Simulation summary

compound, symmetry, case, functional, remark, defect contribution to the thermal resistivity at 300 K [m K/kW]
beta-Si3N4, P63/m, "Sb replacing Si (Sb_Si), charge state +1, free-carrier scattering neglected, defect concentration 1 × 10²⁰ cm⁻³, directionally averaged", HSE06 (partly with r²SCAN force constants) + T-matrix and Boltzmann transport, the same calculation in r2SCAN missed its lab check on dopants that give free carriers; the defect's scattering is probably a little low; may not be converged in the phonon mesh; this method makes the pure crystal's conductivity far too high, 8.9